First-principles data

Calculations on Be$_2$YN$_2$Cl in P$\bar{6}$m2 with MS2 yield a formation energy of -1.04 eV/atom.
With r2SCAN, we obtain for RbYTe$_2$ in P6$_3$/mmc a formation energy of -1.67 eV/atom.
Calculations on ZrWSi$_4$ in F222 with MACE-MPA-0 (machine-learned potential) yield a formation energy of -0.34 eV/atom.
With LAK, we obtain for ordered Ta$_{0.5}$Nb$_{0.5}$N in Imm2 (Imm2 order with 58% unlike pairs) (remark: doubtful: it includes the strain energy of another functional's geometry) a formation energy of -1.20 eV/atom.
With LDA, we obtain for CsCl-type indium(II) telluride a formation energy of -0.11 eV/atom. Experiment gives InTe (I4/mcm) a formation enthalpy of -17.2 kcal/mol (298 K).
Calculations on CrMoN$_2$ in Cm with PBEsol yield a formation energy of -0.21 eV/atom.
With PBEsol, we obtain for Ta2NbWSe8 in P2/m (remark: doubtful: it includes the strain energy of another functional's geometry) a formation energy of -0.52 eV/atom.
With LDA, we obtain for B$_3$AlP$_3$As in P3m1 (remark: doubtful: it includes the strain energy of another functional's geometry) a formation energy of -0.18 eV/atom.
Calculations on ordered ScIn$_{0.5}$Al$_{0.5}$O$_3$ in Cm with PBEsol yield a formation energy of -2.90 eV/atom.
With PBE, we obtain for Lu4Se3S in Pm-3m a formation energy of -1.58 eV/atom.
Calculations on Mg$_2$ZrSnS$_6$ in R3 with PET-OMat-S (machine-learned potential) yield a formation energy of -1.09 eV/atom.
With SevenNet-l3i5 (machine-learned potential), we obtain for ordered In$_{0.25}$Ga$_{0.75}$N in P3m1 a formation energy of -0.31 eV/atom.